Computed values

Zr2CO (C2/c) | DFT-r2SCAN | plasma energy in r2SCAN 4.98 eV | resistivity at 300 K of a square wire 8 nm wide in r2SCAN 26.7 μΩ cm | phonon-limited resistivity at 77 K by Ziman's formula 2.06 μΩ cm | Drude lifetime of the electrons at 300 K in r2SCAN 8.1 fs | rise of the phonon-limited resistivity with temperature at 300 K in r2SCAN 0.429 % per K | ratio of the highest to the lowest resistivity by direction in r2SCAN 3.34
Pm2BiI2 (R-3m) | DFT-r2SCAN | plasma energy in r2SCAN 2.85 eV | resistivity at 300 K of a square wire 8 nm wide in r2SCAN 52.2 μΩ cm | phonon-limited resistivity at 77 K by Ziman's formula in r2SCAN 11.06 μΩ cm | Drude lifetime of the electrons at 300 K 11.8 fs | rise of the phonon-limited resistivity with temperature at 300 K in r2SCAN 0.342 % per K | ratio of the highest to the lowest resistivity by direction in r2SCAN 121.13
MgIr8Al7 (R-3m) | the bands' velocities (r2SCAN, with PBEsol's spin-orbit correction) | plasma energy in r2SCAN 4.17 eV
Rb3Au7 (Cmmm) | DFT-r2SCAN | plasma energy in r2SCAN 3.40 eV | resistivity at 300 K of a square wire 8 nm wide in r2SCAN 34.9 μΩ cm | phonon-limited resistivity at 77 K by Ziman's formula in r2SCAN 8.28 μΩ cm | Drude lifetime of the electrons at 300 K in r2SCAN 12.0 fs | rise of the phonon-limited resistivity with temperature at 300 K in r2SCAN 0.338 % per K | ratio of the highest to the lowest resistivity by direction 3.76
Hf4AlC2 (Cmcm) | DFT-r2SCAN | plasma energy in r2SCAN 3.61 eV | resistivity at 300 K of a square wire 8 nm wide in r2SCAN 27.9 μΩ cm | phonon-limited resistivity at 77 K by Ziman's formula 4.55 μΩ cm | Drude lifetime of the electrons at 300 K in r2SCAN 11.5 fs | rise of the phonon-limited resistivity with temperature at 300 K in r2SCAN 0.407 % per K | ratio of the highest to the lowest resistivity by direction in r2SCAN 2.35
ThRhPd2 (P4/mmm), spin-orbit: if heavy | the bands' velocities (r2SCAN, with PBEsol's spin-orbit correction) | plasma energy in r2SCAN 4.63 eV
Li4B3C5 (Cmm2) | DFT-r2SCAN | plasma energy in r2SCAN 3.94 eV | resistivity at 300 K of a square wire 8 nm wide in r2SCAN 24.7 μΩ cm | phonon-limited resistivity at 77 K by Ziman's formula in r2SCAN 0.15 μΩ cm | Drude lifetime of the electrons at 300 K in r2SCAN 38.2 fs | rise of the phonon-limited resistivity with temperature at 300 K 0.643 % per K | ratio of the highest to the lowest resistivity by direction in r2SCAN 3.62
LaThAs2 (P4/mmm), spin-orbit: if heavy | the bands' velocities (r2SCAN, with PBEsol's spin-orbit correction) | plasma energy in r2SCAN 4.17 eV
Sc3Pd7Au2 (P4/mmm), spin-orbit: if heavy | the bands' velocities (r2SCAN, with PBEsol's spin-orbit correction) | plasma energy in r2SCAN 3.53 eV
La3Th2As5 (I4/mmm), spin-orbit: if heavy | the bands' velocities (r2SCAN, with PBEsol's spin-orbit correction) | plasma energy in r2SCAN 3.68 eV
Zr4B2BiS (P-6m2), spin-orbit: if heavy | the bands' velocities (r2SCAN, with PBEsol's spin-orbit correction) | plasma energy in r2SCAN 3.10 eV
Lu3Sc4MgIr8 (P4/mmm) | DFT-r2SCAN | plasma energy in r2SCAN 4.64 eV | resistivity at 300 K of a square wire 8 nm wide in r2SCAN 15.5 μΩ cm | phonon-limited resistivity at 77 K by Ziman's formula in r2SCAN 0.49 μΩ cm | Drude lifetime of the electrons at 300 K 82.2 fs | rise of the phonon-limited resistivity with temperature at 300 K in r2SCAN 0.358 % per K | ratio of the highest to the lowest resistivity by direction in r2SCAN 1.10
Zr5ReOs4 (C2/m) | DFT-r2SCAN | plasma energy in r2SCAN 5.38 eV | resistivity at 300 K of a square wire 8 nm wide in r2SCAN 21.7 μΩ cm | phonon-limited resistivity at 77 K by Ziman's formula 0.45 μΩ cm | Drude lifetime of the electrons at 300 K in r2SCAN 55.4 fs | rise of the phonon-limited resistivity with temperature at 300 K in r2SCAN 0.365 % per K | ratio of the highest to the lowest resistivity by direction in r2SCAN 1.08
antiperovskite Nd3InN (Pm-3m) | DFT-r2SCAN | plasma energy in r2SCAN 3.20 eV | resistivity at 300 K of a square wire 8 nm wide in r2SCAN 55.7 μΩ cm | phonon-limited resistivity at 77 K by Ziman's formula in r2SCAN 5.28 μΩ cm | Drude lifetime of the electrons at 300 K in r2SCAN 15.0 fs | rise of the phonon-limited resistivity with temperature at 300 K in r2SCAN 0.373 % per K | ratio of the highest to the lowest resistivity by direction in r2SCAN 1.00
hcp Hf | the bands' velocities (r2SCAN, with PBEsol's spin-orbit correction) | plasma energy in r2SCAN 4.10 eV
ThB2C (Cmmm), spin-orbit: if heavy | the bands' velocities (r2SCAN, with PBEsol's spin-orbit correction) | plasma energy in r2SCAN 5.49 eV
Ac3GeSe2 (Immm) | DFT-r2SCAN | plasma energy in r2SCAN 3.45 eV | resistivity at 300 K of a square wire 8 nm wide in r2SCAN 47.6 μΩ cm | phonon-limited resistivity at 77 K by Ziman's formula in r2SCAN 5.40 μΩ cm | Drude lifetime of the electrons at 300 K 14.6 fs | rise of the phonon-limited resistivity with temperature at 300 K in r2SCAN 0.349 % per K | ratio of the highest to the lowest resistivity by direction in r2SCAN 1.16
NiCo2Te4 (Fd-3m), spin-orbit: if heavy | the bands' velocities (r2SCAN, with PBEsol's spin-orbit correction) | plasma energy in r2SCAN 2.24 eV
LiPd2Cu2 (Amm2) | DFT-r2SCAN | plasma energy in r2SCAN 5.40 eV | resistivity at 300 K of a square wire 8 nm wide in r2SCAN 20.6 μΩ cm | phonon-limited resistivity at 77 K by Ziman's formula in r2SCAN 0.77 μΩ cm | Drude lifetime of the electrons at 300 K in r2SCAN 38.8 fs | rise of the phonon-limited resistivity with temperature at 300 K in r2SCAN 0.360 % per K | ratio of the highest to the lowest resistivity by direction in r2SCAN 1.12
Pd5Ag3Au4 (P-4m2), spin-orbit: if heavy | the bands' velocities (r2SCAN, with PBEsol's spin-orbit correction) | plasma energy in r2SCAN 4.02 eV
Sc3BiSb2 (Cmcm) | the bands' velocities (r2SCAN, with PBEsol's spin-orbit correction) | plasma energy in r2SCAN 1.97 eV
Mg2HfIr2Ag (P-3m1) | DFT-r2SCAN | plasma energy in r2SCAN 3.98 eV | resistivity at 300 K of a square wire 8 nm wide in r2SCAN 39.9 μΩ cm | phonon-limited resistivity at 77 K by Ziman's formula in r2SCAN 3.28 μΩ cm | Drude lifetime of the electrons at 300 K in r2SCAN 17.0 fs | rise of the phonon-limited resistivity with temperature at 300 K in r2SCAN 0.356 % per K | ratio of the highest to the lowest resistivity by direction in r2SCAN 1.05
In7SnO12 (R-3) | DFT-r2SCAN | plasma energy in r2SCAN 2.93 eV | resistivity at 300 K of a square wire 8 nm wide in r2SCAN 73.6 μΩ cm | phonon-limited resistivity at 77 K by Ziman's formula 0.54 μΩ cm | Drude lifetime of the electrons at 300 K in r2SCAN 44.5 fs | rise of the phonon-limited resistivity with temperature at 300 K in r2SCAN 0.523 % per K | ratio of the highest to the lowest resistivity by direction in r2SCAN 1.01
Li2Pt2As (C2/c) | DFT-r2SCAN | plasma energy in r2SCAN 2.80 eV | resistivity at 300 K of a square wire 8 nm wide in r2SCAN 54.6 μΩ cm | phonon-limited resistivity at 77 K by Ziman's formula in r2SCAN 5.13 μΩ cm | Drude lifetime of the electrons at 300 K in r2SCAN 22.7 fs | rise of the phonon-limited resistivity with temperature at 300 K in r2SCAN 0.356 % per K | ratio of the highest to the lowest resistivity by direction in r2SCAN 8.55
Nb2RuB2 (P4/mnc) | DFT-r2SCAN | plasma energy in r2SCAN 3.12 eV | resistivity at 300 K of a square wire 8 nm wide in r2SCAN 84.8 μΩ cm | phonon-limited resistivity at 77 K by Ziman's formula in r2SCAN 7.30 μΩ cm | Drude lifetime of the electrons at 300 K in r2SCAN 7.6 fs | rise of the phonon-limited resistivity with temperature at 300 K in r2SCAN 0.399 % per K | ratio of the highest to the lowest resistivity by direction in r2SCAN 1.02
CsCl-type HfOs, spin-orbit: if heavy | the bands' velocities (r2SCAN, with PBEsol's spin-orbit correction) | plasma energy in r2SCAN 3.71 eV
TaNb2Ga2 (P4/mbm), spin-orbit: if heavy | the bands' velocities (r2SCAN, with PBEsol's spin-orbit correction) | plasma energy in r2SCAN 3.63 eV
Hf2GaC (P63/mmc), spin-orbit: if heavy | the bands' velocities (r2SCAN, with PBEsol's spin-orbit correction) | plasma energy in r2SCAN 4.18 eV
Li8Hg2Sn (R-3m) | DFT-r2SCAN | plasma energy in r2SCAN 5.07 eV | resistivity at 300 K of a square wire 8 nm wide in r2SCAN 39.6 μΩ cm | phonon-limited resistivity at 77 K by Ziman's formula in r2SCAN 5.72 μΩ cm | Drude lifetime of the electrons at 300 K in r2SCAN 6.3 fs | rise of the phonon-limited resistivity with temperature at 300 K in r2SCAN 0.362 % per K | ratio of the highest to the lowest resistivity by direction in r2SCAN 1.58
fcc Ir | the bands' velocities (r2SCAN, with PBEsol's spin-orbit correction) | plasma energy in r2SCAN 10.10 eV
ordered Hf0.5Zr0.5Os (P4/mmm), spin-orbit: if heavy | the bands' velocities (r2SCAN, with PBEsol's spin-orbit correction) | plasma energy in r2SCAN 4.07 eV
Ti8C4N3 (C2/m) | DFT-r2SCAN | plasma energy in r2SCAN 3.58 eV | resistivity at 300 K of a square wire 8 nm wide in r2SCAN 37.7 μΩ cm | phonon-limited resistivity at 77 K by Ziman's formula in r2SCAN 1.04 μΩ cm | Drude lifetime of the electrons at 300 K in r2SCAN 15.5 fs | rise of the phonon-limited resistivity with temperature at 300 K in r2SCAN 0.510 % per K | ratio of the highest to the lowest resistivity by direction in r2SCAN 1.13